DFT results

Compound & Symmetry & Case & Functional & Remark & Result \\
\hline
TiNbO$_{4}$ & I-4m2, tetragonal & +4.5% shear, axes [100] and [001] & r2SCAN & - & calculated bandgap 0.00 eV \\
NaCu$_{2}$VS$_{4}$ & P-42m, tetragonal & with the lattice vectors of NaCu$_{2}$VSe$_{4}$ & HSE06 & doubtful & direction-averaged hole mass m$_{h}$ (harmonic mean) 0.825 m₀ \\
CrBi$_{3}$Se$_{6}$S$_{2}$ & C2/m, monoclinic & - & HSE06 & - & calculated bandgap 0.00 eV \\
MgGeAs2 & I-42d & at 1 GPa & PBEsol & - & electron effective mass 0.07 m₀ \\
Cu$_{3}$AgGa$_{2}$Al$_{2}$Te$_{8}$ & C2, monoclinic & -0.8% equibiaxial strain in (001) & HSE06 & - & maximum distance from Te to its first-shell neighbors 2.741 Å; strain perpendicular to the (001) plane 0.719 % \\
Zr$_{2}$PdNiCu$_{2}$In$_{2}$ & P-4m2, tetragonal & - & HISS & - & N(E) within ~0.2 eV of E$_{F}$ 0.269 states/eV per atom \\
BaMn$_{3}$O$_{4}$ & Cmmm, orthorhombic & - & HSE06 & - & calculated bandgap 0.00 eV \\
Pb4GeS5 & I4 & - & r2SCAN+rVV10 & - & optical transition energy (median) 3.176 eV \\
orthorhombic CrSiO3 & Pmma, orthorhombic & parallel spin alignment & r2SCAN+rVV10 & - & volume 11.9 Å³ per atom \\
LaTeF & P4/nmm, tetragonal & - & PBEsol & - & electron effective mass 0.40 m₀ \\
Mn$_{2}$N & Pnnm, orthorhombic & +1% equibiaxial strain in (001) & HSE06 & - & calculated bandgap 0.00 eV \\
HfTi$_{3}$CN$_{2}$ & P1, triclinic & - & r2SCAN & - & maximum distance from C to its first-shell neighbors 2.223 Å \\
GePBr & P6$_{3}$mc, hexagonal & external pressure of 3 GPa & r2SCAN+D3(BJ) & without LO-TO splitting & highest phonon wavenumber at q = 0 (without LO–TO splitting) 372 cm^-1 \\
PbGe$_{3}$SSe$_{3}$ & Cm, monoclinic & - & PBEsol & - & formation energy per atom -0.30 eV atom⁻¹ \\
VInO$_{3}$ & P6$_{3}$/mmc, hexagonal & - & r2SCAN+rVV10 & - & largest atomic spin magnetic moment 1.907 μB \\
BaSrMg$_{2}$Zn$_{2}$N$_{4}$ & Amm2, orthorhombic & - & PET-MAD-S 1.6 (machine-learned potential) & without LO-TO splitting & highest phonon wavenumber at q = 0 (without LO–TO splitting) 764 cm^-1 \\